- gold oxide (AuO) [No. 15], at 300 K: r²SCAN cubic anharmonic force as a percentage of the harmonic force at classical thermal displacements 15, 100 × τ_4ph⁻¹/τ_total⁻¹ for heat-carrying modes 8, percentage contribution of tunneling to thermal conductivity 1